crystal  symmetry  theory  result
ZnF3  R-3c  r2SCAN  C11 58.1 GPa; C12 -0.5 GPa; C13 31.5 GPa; C33 90.5 GPa; C44 44.5 GPa; C14 -24.1 GPa
CuMg₂WO₆  P2₁/c  r2SCAN  cohesive energy with SOC 5.44 eV per atom
ScNiSn₂  Cmcm  r2SCAN  density of states at the Fermi energy including spin-orbit interaction 0.44 per eV per atom
RbLiBr2  Cmcm  r²SCAN+rVV10  C11 33.0 GPa; C12 19.1 GPa; C13 8.4 GPa; C22 30.3 GPa; C23 11.0 GPa; C33 28.8 GPa
Sr₃Ga₂Sn₃  Cmcm  r2SCAN  unscreened Drude plasma energy 2.00 eV; smallest principal Drude plasma energy ħω_p 1.55 eV; lowest-energy plasmon 11.94 eV; fraction of incident sunlight absorbed by an opaque specimen 48 %; luminous transmittance of a 10 nm thick film 20 %; spectral width of the indefinite-permittivity range 0.00 eV
CuC₂S₂O₆F₆  P1̄  r²SCAN+rVV10  average electron effective mass 46.00 m₀
InCr(BF₄)F₂  P1  r²SCAN+U  effective density of states in the valence band at 300 K 8.7e+20 cm⁻³; VB1–VB2 splitting in the spin channel of the VBM 0.69 eV; absolute VBM↑–VBM↓ separation 1.02 eV
Li₃Mn₂USe₆  C2/m  r2SCAN  average electron effective mass 2.40 m₀
SrAg₂SnSe₄  I222  r²SCAN+rVV10  Ag 4d orbital occupancy per atom 9.8; silver 4d band centre (filled states only, valence band top at zero) -4.58 eV; Sn 5s orbital occupancy per atom 1.3; tin 5s band centre (filled states only, valence band top at zero) -9.50 eV; Sn 5p orbital occupancy per atom 2.1; Se 4p orbital occupancy per atom 4.8
RbEu2Br5  I4/mcm  r²SCAN+rVV10  theoretical electronic band gap 1.12 eV
CaGe₂S₄  Pnma  r2SCAN  bulk modulus B0 46 GPa
LiSrLaTeO₆  F4̄3m  r2SCAN  O quadrupolar coupling constant CQ (absolute value) 4.88 MHz; highest zero-field quadrupole resonance frequency of the O nuclei 1.41 MHz
AuGa₈  I4/mmm  r2SCAN  interband ε2 at 0.5 eV 201; interband ε2 at 0.75 eV 148; interband ε2 at 1 eV 77; interband ε2 at 1.25 eV 56; interband ε2 at 1.5 eV 46; interband ε2 at 2 eV 23
Ti₆GeTe₂  P6̄2m  r2SCAN  ρλ along the worst axis 43.8 ×10⁻¹⁶ Ω m²; spin polarization P of the electric current 10 %
MnAuSe2  Ibam  r²SCAN+rVV10  density of states at the Fermi energy including spin-orbit interaction 0.08 per eV per atom
Ca₂Mg₂Ni₁₅  R3̄m  r2SCAN  on-site magnetic moment m_Ca -0.05 Bohr magnetons
RbGeCl₃  P2₁/m  r²SCAN+rVV10  mean Bader charge on rubidium atoms 0.87 e; mean Bader charge on germanium atoms 1.10 e; mean Bader charge on chlorine atoms -0.66 e
Cu₅Zn₃  P4/mmm  r2SCAN  interband ε2 at 0.5 eV 53; interband ε2 at 0.75 eV 11; interband ε2 at 1 eV 4.5; interband ε2 at 1.25 eV 2.3; interband ε2 at 1.5 eV 1.3; interband ε2 at 2 eV 0.56
Mn2CuGe2  Pmma  r2SCAN  bulk modulus B0 96 GPa
Mg2Ir5BeB2  P4/mbm  r2SCAN  V/N 12.2 A^3/atom
ZrTiCS  P3̄m1  r2SCAN  ħω_p 2.69 eV; root-mean-square Fermi velocity 4.78 ×10⁵ m/s; resistivity–mean free path product (ρλ) 34.9 ×10⁻¹⁶ Ω m²; minimum plasma frequency 2.04 eV; largest principal plasma frequency 2.97 eV; figure of merit ρλ along the optimal transport axis 29.1 ×10⁻¹⁶ Ω m²
Hf₂VMn₃  R3̄m  r2SCAN  mean Bader charge on hafnium atoms 1.12 e; mean Bader charge on vanadium atoms 0.10 e; mean Bader charge on manganese atoms -0.78 e
KTi₈O₁₆  P1̄  r²SCAN+U  spin polarization P of the electric current 100 %
IrV₅Te₁₂  Cm  r²SCAN+rVV10  average volume of iridium atoms by Bader partitioning 19.6 Å^3; average volume of vanadium atoms by Bader partitioning 11.4 Å^3; average volume of tellurium atoms by Bader partitioning 32.7 Å^3
ordered Ba₀.₈Ca₀.₂H₂  R3̄m  r2SCAN  nearest-neighbour Ca–H distance 2.30 Å; nearest-neighbour Ba–H distance 2.67 Å
LiTiBr₄  P2/m  r²SCAN+U+rVV10  average volume of lithium atoms by Bader partitioning 3.7 Å^3; average volume of titanium atoms by Bader partitioning 10.4 Å^3; average volume of bromine atoms by Bader partitioning 34.9 Å^3
MgTiZn2  P4/mmm  r2SCAN  C11 143 GPa; C12 40.5 GPa; C13 69.3 GPa; C33 105 GPa; C44 88.8 GPa; C66 48.6 GPa
InTa₄Te₆Se₂  Imm2  r²SCAN+rVV10  mean Bader charge on indium atoms 0.76 e; mean Bader charge on tantalum atoms 1.28 e; mean Bader charge on tellurium atoms -0.68 e; mean Bader charge on selenium atoms -0.89 e
CsHSi₂O₅  Pnma  r2SCAN  electron DOS effective mass 0.50 m₀; electron effective density of states (Nc) at 300 K 8.9e+18 cm⁻³; splitting between the lowest and second-lowest conduction bands 0.95 eV; effective mass of holes 7.9 m₀; density of states effective mass of holes 11 m₀; effective density of states in the valence band at 300 K 9.6e+20 cm⁻³
Mg8Ni2Pt  C2/m  r2SCAN  E_form -0.22 eV per atom
Nb2C  Pbcn  r2SCAN  electronic DOS at the Fermi energy 0.38 per eV per atom
Ti₃NbRh₂  P4/mmm  r2SCAN  electronic DOS at the Fermi energy 0.71 per eV per atom